the gas-phase dissociative electron attachment e⁻ + SiH3(OH) → SiH2(OH)⁻ + H / ωB97M-V//ωB97X-D3(BJ) (remark: not checked against measurements) / thermochemical threshold energy at 0 K 2.71 eV
the gas-phase dissociative ionization e⁻ + SBr → S + Br⁺ + 2 e⁻ / PBE0-D3(BJ)//ωB97X-D3(BJ) (remark: not checked against measurements) / thermochemical threshold energy at 0 K 14.39 eV
gas-phase electron-impact dissociative ionization GeCl3(OH) + e⁻ → Cl⁺ + GeCl2(OH) + 2e⁻ / PBE0-D3(BJ)//ωB97X-D3(BJ) (remark: not checked against measurements) / thermochemical threshold energy at 0 K 16.78 eV
gas-phase dissociative electron attachment e⁻ + ZnMe(CH2SiMe3) → ZnMe⁻ + CH2SiMe3 / PBE0-D3(BJ)//ωB97X-D3(BJ) (remark: not checked against measurements) / thermochemical threshold energy at 0 K 2.33 eV
the gas-phase dissociative electron attachment e⁻ + AsHF → AsF + H⁻ / PBE0-D3(BJ)//ωB97X-D3(BJ) (remark: not checked against measurements) / thermochemical threshold energy at 0 K 2.14 eV
the gas-phase dissociative ionization e⁻ + BBr3(OMe2) → BBr2(OMe2)⁺ + Br + 2 e⁻ / ωB97M-V//ωB97X-D3(BJ) (remark: not checked against measurements) / thermochemical threshold energy at 0 K 9.31 eV
gas-phase EI fragmentation of Co(allyl) giving Co⁺ + allyl• + 2e⁻ / ωB97M-V//ωB97X-D3(BJ) (remark: not checked against measurements) / thermochemical threshold energy at 0 K 9.21 eV
gas-phase dissociative ionization e⁻ + nBu → CH3CH2CH2CH⁺ (rearranged) + H + 2 e⁻, parent molecule: butyl radical / r2SCAN-D4//ωB97X-D3(BJ) (remark: not checked against measurements) / thermochemical threshold energy at 0 K 10.73 eV
reaction TaCl4Br(g) + e⁻ → TaCl3Br⁺(g) + Cl(g) + 2e⁻ / PBE0-D3(BJ)//ωB97X-D3(BJ) (remark: not checked against measurements) / thermochemical threshold energy at 0 K 10.68 eV
the gas-phase ion-pair formation e⁻ + Ru(C6H6)2 → Ru(C6H6)⁻ + C6H6⁺ + e⁻ / B2GP-PLYP-D3(BJ)//ωB97X-D3(BJ) (remark: not checked against measurements) / thermochemical threshold energy at 0 K 11.06 eV
gas-phase dissociative electron attachment e⁻ + Si(OMe)4 → Si(OMe)3⁻ + OCH3 / B2GP-PLYP-D3(BJ)//ωB97X-D3(BJ) (remark: not checked against measurements) / thermochemical threshold energy at 0 K 4.02 eV
polar dissociation of an isolated Si2H5Cl molecule to Si2H5⁺ and Cl⁻ by electron impact, parent molecule: chlorodisilane / ωB97M-V//ωB97X-D3(BJ) (remark: not checked against measurements) / thermochemical threshold energy at 0 K 8.49 eV
the gas-phase dissociative electron attachment e⁻ + AlCl(PH3) → Al(PH3) + Cl⁻ / PBE0-D3(BJ)//ωB97X-D3(BJ) (remark: not checked against measurements) / thermochemical threshold energy at 0 K 1.31 eV
the gas-phase dissociative ionization e⁻ + Ru(CO)2(NH3) → Ru(CO)2 + NH3⁺ + 2 e⁻ / r2SCAN-D4//ωB97X-D3(BJ) (remark: not checked against measurements) / thermochemical threshold energy at 0 K 11.39 eV
gas-phase electron-impact dissociative ionization GaF2Br + e⁻ → F⁺ + GaFBr + 2e⁻ / CCSD(T)//ωB97X-D3(BJ) (remark: not checked against measurements) / thermochemical threshold energy at 0 K 22.57 eV
gas-phase dissociative electron attachment e⁻ + ZrCl3(Me-amd) → ZrCl3⁻ + Me-amd, Me-amd: N,N'-dimethylacetamidinato / ωB97M-V//ωB97X-D3(BJ) (remark: not checked against measurements; a ground state's spin is unsure) / thermochemical threshold energy at 0 K 3.31 eV